crystal  space group  system  method  remark  surface energy [J/m2]
Ir5Pt(110) surface  P4/mmm, #123  5.8 Å thick film  DFT-HSE06  doubtful: it includes the strain energy of another functional's geometry  3.1
BaCaF2(11-20) surface  R-3m, #166  10.9 Å thick film  r2SCAN+rVV10+SOC  -  0.5
ZrRhAs(010) surface  Pnma, #62  5.9 Å thick film  MS-B86bl  doubtful: it includes the strain energy of another functional's geometry  2.0
LiCeCu2P2(11-20) surface  P-3m1, #164  5.9 Å thick film  optPBE-vdW  doubtful: it includes the strain energy of another functional's geometry  1.2
Pt8PdAl2(001) surface  C2/m, #12  5.9 Å thick film  r2SCAN+SOC  doubtful: it includes the strain energy of another functional's geometry  1.9
lithium cadmium borate(001) surface  P-1, #2  5.5 Å thick film  PET-OMAD-S (machine-learned potential)  -  0.3
Zr3S(010) surface  Cmcm, #63  10.0 Å thick film  PET-MAD-S 1.6 (machine-learned potential)  -  1.7
calcium metagermanate perovskite(001) surface  Pnma, #62  10.5 Å thick film  MACE-MPA-0 (machine-learned potential)  -  1.0
MnFe2Co(110) surface  Pmm2, #25  7.9 Å thick film  PET-OMat-S (machine-learned potential)  -  2.6
Cs3F2Cl(10-10) surface  P-3m1, #164  11.4 Å thick film  optB88-vdW  doubtful: it includes the strain energy of another functional's geometry  0.5
Pd4Ag3Ga(100) surface  I4/mmm, #139  10.4 Å thick film  DFT-r2SCAN  -  1.2
V2AgO6  P-1  (110) surface, 9.9 Å film  PET-OMat-S (machine-learned potential)  -  0.4